Calculated properties

- tetragonal Ag2InAlSe4 [I-4]: r²SCAN+rVV10 theoretical least direct gap 1.02 eV
- tetragonal Zn2SiTe4 [I-4]: r²SCAN theoretical band gap 1.30 eV
- monoclinic Ca2GdRuO6 [P2_1/c]: HSE theoretical least direct gap 2.63 eV
- α-CaAlF5 [C2/c]: G₀W₀@r²SCAN theoretical excess of the least direct gap over the band gap by G0W0, before the exciton 0.00 eV
- orthorhombic Li2B3O4F3 [P2_12_12_1]: r²SCAN+rVV10 volume 10.5 Å³/atom
- hexagonal ScIr3B2 [P6/mmm]: GGA-PBEsol volume 12.7 Å³/atom
- hexagonal Sr3SbBO3 [P6_3/mmc]: r²SCAN shear modulus 39 GPa, Young's modulus 95 GPa
- monoclinic Bi3SbSe6 [P2_1/m]: AMSET (on r²SCAN's bands) mobility of electrons in the photodiode 52.0 cm²/(V s), mobility of holes in the photodiode 9.2 cm²/(V s)
- BaErCd4 [P6/mmm]: anisotropic Eliashberg theory in r²SCAN superconducting temperature by anisotropic Eliashberg theory in r2SCAN 1.0 K
- rhombohedral ZrTi3N4 [R-3m]: r²SCAN shear modulus 183 GPa, Young's modulus 451 GPa
- tetragonal Ga4SnSb2Te [I-42m]: r²SCAN+rVV10 shear modulus 30 GPa, Young's modulus 76 GPa
- BaW2O6 [Cmcm]: r²SCANh energy of formation -2.53 eV/atom
- Bi2TeS2 [R3m]: r²SCAN+rVV10 bulk modulus 34 GPa
- orthorhombic MgPd2 [Cmcm]: r²SCAN+rVV10 shear modulus 46 GPa, Young's modulus 125 GPa
- tetragonal Hg2Cd2ZnTe5 [I-4m2]: r²SCAN+rVV10 bulk modulus 45 GPa
- roterbärite (BiCuPdSe3): HSE lattice thermal conductivity in its best direction at 300 K by the Boltzmann equation in HSE06 2.18 W/(m K), rise in the lattice thermal conductivity in HSE06 at 300 K with one isotope of each element 0.92 %
- orthorhombic Cu6Au5Si [Immm]: r²SCAN net moment 0.00 μB/atom
- chalcopyrite AgInSe2 [I-42d]: r²SCAN+rVV10 density 5.73 g/cm³, energy above competing phases -18 meV/atom, cohesive energy 3.30 eV/atom; vs observed: density = 5.81 g/cm³ (chalcopyrite, X-ray), cohesive energy = 3.122 eV per atom (mass spectrometry)
- CaLaGe3 [Cmcm]: r²SCAN shear modulus 27 GPa, Young's modulus 70 GPa
- orthorhombic CdSiAsP [I2_12_12_1]: strained cells' levels (r²SCAN, without spin-orbit coupling) electrons' deformation potential 1.7 eV
- hexagonal Ca2Pd6P3 [P-62m]: r²SCAN phonon-limited resistivity at 300 K along the best direction in r2SCAN, with any correction for spin-orbit coupling 19.33 μΩ cm
- hexagonal zinc telluride [P6_3mc], (11-20) surface plane: r²SCAN+rVV10 ionization energy 5.43 eV; vs observed: ZnTe (phase not stated): ionisation energy = 5.76 eV (photothreshold)
- hexagonal ZrFe3Ge2 [P6_3/mmc], (10-12) surface plane: r²SCAN surface energy 1.97 J/m2
- monoclinic gadolinium molybdate, gap: HSE06, wavelength: 193, period: 100, width: 30, height: 90: r²SCAN+U with the gap of HSE06, with independent particles film's refractive index n at 193 nm 2.25, film's extinction coefficient k at 193 nm 1.11